Simulation summary

## Cu2RuO4 (space group P-1)
r²SCAN results
largest site-resolved magnetic moment: 1.06 μ_B
saturation magnetisation μ_0M_s: 0.00 T
spin polarization ratio at the Fermi energy (absolute value): 0.00 %

## O1 V1 (space group Cmcm, no. 63)
r2SCAN+U results
largest site-resolved magnetic moment: 2.11 μ_B
saturation magnetisation μ_0M_s: 0.00 T
ferromagnetic stabilization energy relative to the lowest competing magnetic order: -508 meV per magnetic atom

## Co3Ag3Sb4 (space group I-43d)
r2SCAN+rVV10 results
largest site-resolved magnetic moment: 0.90 μ_B
saturation magnetisation μ_0M_s: 0.17 T
spin polarization ratio at the Fermi energy (absolute value): 24 %
ferromagnetic stabilization energy relative to the lowest competing magnetic order: 9 meV per magnetic atom

## Cr3 In2 Mn3 (space group P4/mmm, no. 123)
r²SCAN results
largest site-resolved magnetic moment: 3.85 μ_B
saturation magnetisation μ_0M_s: 0.72 T
spin polarization ratio at the Fermi energy (absolute value): 9 %

## K1 Nd1 O6 Tc2 (space group R32, no. 155)
r²SCAN results
remark: 4f moments left out
largest site-resolved magnetic moment: 1.46 μ_B
saturation magnetisation μ_0M_s: 0.00 T
ferromagnetic stabilization energy relative to the lowest competing magnetic order: -332 meV per magnetic atom

## Co1 Ir1 Ti4 (space group Cmmm, no. 65)
r²SCAN results
remark: the magnetic order is undecided
largest site-resolved magnetic moment: 1.40 μ_B
saturation magnetisation μ_0M_s: 0.00 T
spin polarization ratio at the Fermi energy (absolute value): 0.00 %
ferromagnetic stabilization energy relative to the lowest competing magnetic order: -2 meV per magnetic atom

## Mg3 O6 Rh1 (space group Ia-3, no. 206)
r²SCAN results
largest site-resolved magnetic moment: 1.17 μ_B
saturation magnetisation μ_0M_s: 0.00 T
ferromagnetic stabilization energy relative to the lowest competing magnetic order: -22 meV per magnetic atom

## Cl4 O1 V2 (space group P2, no. 3)
r2SCAN+U+rVV10 results
largest site-resolved magnetic moment: 2.51 μ_B
saturation magnetisation μ_0M_s: 0.00 T
ferromagnetic stabilization energy relative to the lowest competing magnetic order: -12 meV per magnetic atom

## Ge1 Ir2 O7 (space group P-421m, no. 113)
r2SCAN+rVV10 results
remark: the magnetic order is undecided
largest site-resolved magnetic moment: 0.12 μ_B
saturation magnetisation μ_0M_s: 0.00 T
spin polarization ratio at the Fermi energy (absolute value): 16 %
ferromagnetic stabilization energy relative to the lowest competing magnetic order: 4 meV per magnetic atom

## Co1 Mn3 Sb5 (space group C2/m, no. 12)
r2SCAN+rVV10 results
remark: the magnetic order is undecided
largest site-resolved magnetic moment: 3.72 μ_B
saturation magnetisation μ_0M_s: 0.66 T
spin polarization ratio at the Fermi energy (absolute value): 24 %
ferromagnetic stabilization energy relative to the lowest competing magnetic order: 4 meV per magnetic atom

## Ge2 Mn2 Nb1 Ti1 (space group P-62m, no. 189)
r²SCAN results
largest site-resolved magnetic moment: 3.35 μ_B
saturation magnetisation μ_0M_s: 0.71 T
spin polarization ratio at the Fermi energy (absolute value): 30 %
ferromagnetic stabilization energy relative to the lowest competing magnetic order: 15 meV per magnetic atom

## NiTiSiO5 (space group Pnnm)
r2SCAN+U results
largest site-resolved magnetic moment: 1.70 μ_B
saturation magnetisation μ_0M_s: 0.00 T
ferromagnetic stabilization energy relative to the lowest competing magnetic order: -4 meV per magnetic atom

## Au1 F3 Mn1 (space group P4mm, no. 99)
r2SCAN+U results
remark: the magnetic order is undecided
largest site-resolved magnetic moment: 3.89 μ_B
saturation magnetisation μ_0M_s: 0.62 T
spin polarization ratio at the Fermi energy (absolute value): 56 %
ferromagnetic stabilization energy relative to the lowest competing magnetic order: 0.0 meV per magnetic atom

## Sr2RuIO6 (space group P-1)
r²SCAN results
remark: the magnetic order is undecided
largest site-resolved magnetic moment: 1.41 μ_B
saturation magnetisation μ_0M_s: 0.00 T
spin polarization ratio at the Fermi energy (absolute value): 0.00 %
ferromagnetic stabilization energy relative to the lowest competing magnetic order: -72 meV per magnetic atom

## Fe1 O4 Zn3 (space group Cmcm, no. 63)
r2SCAN+U results
largest site-resolved magnetic moment: 3.39 μ_B
saturation magnetisation μ_0M_s: 0.00 T
ferromagnetic stabilization energy relative to the lowest competing magnetic order: -12 meV per magnetic atom

## Fe2 S2 Se1 (space group P1, no. 1)
r2SCAN+rVV10 results
largest site-resolved magnetic moment: 3.12 μ_B
saturation magnetisation μ_0M_s: 0.00 T
ferromagnetic stabilization energy relative to the lowest competing magnetic order: -109 meV per magnetic atom

## CoNi6Ga (space group P4/mmm)
r²SCAN results
largest site-resolved magnetic moment: 2.09 μ_B
saturation magnetisation μ_0M_s: 0.73 T
spin polarization ratio at the Fermi energy (absolute value): 64 %
ferromagnetic stabilization energy relative to the lowest competing magnetic order: 18 meV per magnetic atom

## Ba1 Fe2 O6 Te1 (space group Cmc21, no. 36)
r²SCAN results
largest site-resolved magnetic moment: 3.58 μ_B
saturation magnetisation μ_0M_s: 0.00 T
ferromagnetic stabilization energy relative to the lowest competing magnetic order: -290 meV per magnetic atom

## Be1 Cd3 Cr8 S16 (space group P63mc, no. 186)
r²SCAN results
largest site-resolved magnetic moment: 2.87 μ_B
saturation magnetisation μ_0M_s: 0.53 T
ferromagnetic stabilization energy relative to the lowest competing magnetic order: 7 meV per magnetic atom

## Ni4Pd (space group Cm)
r2SCAN+rVV10 results
largest site-resolved magnetic moment: 0.91 μ_B
saturation magnetisation μ_0M_s: 0.69 T
spin polarization ratio at the Fermi energy (absolute value): 77 %
ferromagnetic stabilization energy relative to the lowest competing magnetic order: 22 meV per magnetic atom

## Fe1 N1 Ti2 (space group P4/nmm, no. 129)
r²SCAN results
remark: the magnetic order is undecided
largest site-resolved magnetic moment: 2.52 μ_B
saturation magnetisation μ_0M_s: 0.45 T
spin polarization ratio at the Fermi energy (absolute value): 8 %
ferromagnetic stabilization energy relative to the lowest competing magnetic order: 2 meV per magnetic atom

## Li3 Ni2 Sc1 (space group P4/mmm, no. 123)
r²SCAN results
remark: the magnetic order is undecided
largest site-resolved magnetic moment: 0.30 μ_B
saturation magnetisation μ_0M_s: 0.05 T
spin polarization ratio at the Fermi energy (absolute value): 20 %
ferromagnetic stabilization energy relative to the lowest competing magnetic order: 1 meV per magnetic atom

## Co1 Mn2 Zn1 (space group Imm2, no. 44)
r²SCAN results
remark: the magnetic order is undecided
largest site-resolved magnetic moment: 3.56 μ_B
saturation magnetisation μ_0M_s: 0.00 T
spin polarization ratio at the Fermi energy (absolute value): 0.00 %
ferromagnetic stabilization energy relative to the lowest competing magnetic order: -97 meV per magnetic atom

## O5 Sc3 (space group P21/c, no. 14)
r²SCAN results
remark: the magnetic order is undecided
largest site-resolved magnetic moment: 0.55 μ_B
saturation magnetisation μ_0M_s: 0.06 T
ferromagnetic stabilization energy relative to the lowest competing magnetic order: 0.0 meV per magnetic atom